Q: What does HSE06 on r2SCAN geometries give for an O atom (bonded to 2 In and 1 Zn; 3.10 Å from the defect) at an O vacancy holding two H (charge 0; as two H on metals; the missing O was bonded to 3 In and 1 Ga; nearest metals Ga at 1.9 Å, In at 2.3 Å, In at 2.4 Å, In at 2.8 Å and In at 3.6 Å) in low-density a-InGaZnO₄ (ρ = 5.53 g/cm³) (remark: such values missed their lab check; a learned potential made the glass; includes a lasting rearrangement of the glass)?
A: The quadrupole coupling C_Q of ¹⁷O is 4.38 MHz.